Computed values

compound  symmetry  case  functional  remark  theoretical band gap Eg [eV]
ordered Sn0.5Ge0.5Se  P2_1/m, monoclinic  sheet, 1 ML  LDA  -  0.77
Ga3AsP2  Cmc21  (100) surface, 17.5 Å film  vdW-DF-cx  -  1.27
Bi2 O2 S1  I4/mmm, tetragonal  -  HSE03  -  1.36
C2 N2 Nb3 Zr1(11-20) surface  P3m1, trigonal  t_film = 7.7 Å  PBEsol  -  0.00
Hf2 S1 Se5 Zr1  Cm, monoclinic  -  r²SCAN+D3(BJ)  -  0.80
Be3Zn3Se3Te2S  P31m  -  HSE06@PBE  -  2.90
Cs1 O1  Immm, orthorhombic  -  PBEsol  -  1.71
Ga8 S4 Se1 Te3  -  sheet  HSE06  -  2.10
ordered SnS1.5Se0.5  Pmc2_1, orthorhombic  sheet, 1 ML  HSE03  -  1.63
Al1 In2 N4 Y1  Cmmm, orthorhombic  -  PW91  -  0.19
Pt2 S7 Se1 Sn2  Cm, monoclinic  sheet, 2L  r²SCAN+D3(BJ)  -  1.57
B1 KH(001) surface  -  t_film = 22.4 Å  revPBE  doubtful: the cell, or its vacuum, may be too small for this result  2.98
Sb2OTe2  C2/m  sheet, 2 layers  PBEsol+D3(BJ)  -  0.41
ordered Sc0.5In0.5N(010) surface  C2/m, monoclinic  t_film = 6.5 Å  PBEsol  -  0.33
Al2 N1 P1(11-20) surface  P3m1, trigonal  t_film = 6.9 Å  rSCAN  -  1.93
Hf1 In2 Mg1 O6(11-20) surface  P-3m1, trigonal  t_film = 5.2 Å  HSE06@PBE  -  3.31